First-principles data

DFT (LDA) predicts that MoWS<sub>4</sub> [P-6m2, hexagonal] (+3% biaxial strain in the (0001) plane) has a m<sub>e</sub>* of 0.58 m_e.
DFT-PBEsol gives PbMgO<sub>3</sub> [R3c, rhombohedral] a m<sub>e</sub>* of 0.27 m_e.